Computed values

Compound & Symmetry & System & Method & Mean nearest-neighbour (NN) spacing [Å] & Film thickness t from the outermost nuclear positions [Å] & Minimum nearest-neighbour distance [Å] \\
\hline
intermetallic AgIn$_4$(100) surface & I4/m, tetragonal & 6.9-Å-thick slab & PBEsol & 2.933 & 5.537 & 2.850 \\
intermetallic ZrIrCuAl(110) surface & F-43m, cubic & 6.6-Å-thick slab & r2SCAN & 2.620 & 4.615 & 2.578 \\
lead tin selenide Pb$_3$SnSe$_4$ & P4/mmm, tetragonal & (110) facet, 15.1-Å-thick slab & HSE06 & 2.922 & 12.21 & 2.808 \\
intermetallic Pd$_4$Ag$_5$(001) surface & I4/mmm, tetragonal & 6.0-Å-thick slab & r2SCAN & 2.797 & 4.019 & 2.781 \\
intermetallic Ta$_5$Ru(100) surface & C2/m, monoclinic & 14.5-Å-thick slab & r2SCAN & 2.734 & 12.74 & 2.633 \\
BaPdS2 & Cmcm & (110) surface, 11.3 Å film & HSE06 & 2.536 & 9.511 & 2.331 \\
SrY2F8 & C2 & (001) surface, 15.4 Å film & HSE06 & 2.230 & 15.16 & 2.098 \\
Po & Pm-3m & (311) surface, 7.0 Å film & r2SCAN & 3.170 & 5.420 & 3.123 \\
intermetallic Ag$_3$Zn$_3$In(0001) surface & P6$_3$/m, hexagonal & 7.0-Å-thick slab & r2SCAN & 2.735 & 5.218 & 2.700 \\
intermetallic Pt$_4$PdNi$_5$(110) surface & P4/mmm, tetragonal & 7.6-Å-thick slab & r2SCAN & 2.563 & 5.814 & 2.532 \\
chalcopyrite lithium aluminum ditelluride(110) surface & - & 20.2-Å-thick slab & HSE06 & 2.631 & 18.81 & 2.466 \\
intermetallic Ru$_2$NiCuAl$_4$(100) surface & I4mm, tetragonal & 6.0-Å-thick slab & r2SCAN & 2.505 & 4.232 & 2.436 \\
NaO3 & Imm2 & (010) surface, 10.8 Å film & r2SCAN & 1.581 & 10.31 & 1.311 \\
intermetallic MgSc$_2$Pd$_3$(10-10) surface & P-3m1, trigonal & 11.9-Å-thick slab & r2SCAN & 2.726 & 10.55 & 2.636 \\
FeCo5Pd & R3m & (11-20) surface, 6.3 Å film & PBEsol & 2.367 & 5.538 & 2.298 \\
aluminum(III) oxide(10-10) surface & P6$_3$/mmc, hexagonal & 5.2-Å-thick slab & HSE06 & 1.794 & 4.041 & 1.685 \\
rubidium strontium antimonide RbSrSb & P4/nmm, tetragonal & (100) facet, 11.2-Å-thick slab & HSE06 & 3.357 & 8.573 & 3.194 \\
WRb$_2$F$_4$Cl$_2$(010) surface & C2/m, monoclinic & 9.2-Å-thick slab & r2SCAN & 2.261 & 8.476 & 1.871 \\
intermetallic CaPd$_4$Sn$_2$(101) surface & I4/mcm, tetragonal & 14.5-Å-thick slab & r2SCAN & 2.703 & 13.95 & 2.619 \\
magnesium indium bromide MgInBr$_3$ & Pnma, orthorhombic & (010) facet, 7.8-Å-thick slab & HSE06 & 2.618 & 7.941 & 2.440 \\
hafnium oxide Hf$_2$O & Pnnm, orthorhombic & (010) facet, 8.5-Å-thick slab & r2SCAN & 2.224 & 7.174 & 2.173 \\
CaRuO3 & Pnma & (001) surface, 10.6 Å film & r2SCAN & 2.015 & 9.820 & 1.839 \\
HgAg$_2$SiS$_3$Te(010) surface & Cm, monoclinic & 4.0-Å-thick slab & HSE06 & 2.338 & 3.480 & 2.132 \\
strontium zinc phosphide SrZn$_2$P$_2$ & P-3m1, trigonal & (11-20) facet, 6.1-Å-thick slab & HSE06 & 2.518 & 4.285 & 2.375 \\